ZnO:Ce with compensating cation vacancies, layered hexagonal with the layers fixed flat, cation-site fractions 4.17% Ce and 4.17% vacant, fully relaxed, single Zn₄₄Ce₂O₄₈ SQS; r2SCAN+rVV10; effective coordination number of Zn 4.4; average bond distance of Zn to its bonded neighbors 2.020 Å; effective coordination number of Ce 3.9; average bond distance of Ce to its bonded neighbors 2.148 Å; effective coordination number of O 4.2; average bond distance of O to its bonded neighbors 2.026 Å
hexagonal gallium mononitride, P-on-N substitution adjacent to a Ga interstitial, total magnetic moment 0 μB for q = +3 and 1 μB for q = +2, metastable configuration at q = +3; DD-r2SCAN (remark: one charge is never the lowest (negative U); such values missed their lab check); vertical PL energy, conduction band electron captured by the defect at q = +3 0.90 eV; vertical photoionisation energy for electron release from charge state +2 2.57 eV; vertical photoluminescence energy for hole capture at charge +2 1.12 eV; E_abs for hole photoemission to the valence band from q = +3 (vertical) 2.79 eV
dissociation of adsorbed RhCl into adsorbed Rh and Cl on Rh(100); optB88-vdW//rev-vdW-DF2 (remark: the same calculation in rev-vdW-DF2 missed its lab check); activation energy from the adsorbed reactant 0.17 eV
zircon-type hafnium(IV) silicate, Ni-on-Hf substitution, charge -2, spin 1, about C2v symmetry, nucleus: Ni with 6 O at 2.07 to 2.20 Å, part of the defect and with the most spin; r2SCAN on HSE06 geometries (remark: transition-metal guests' couplings missed their lab check; the orbital term is left out, and may be large); axial nickel-61 hyperfine coupling constant b (convention A∥ = a + 2b) 4.04 MHz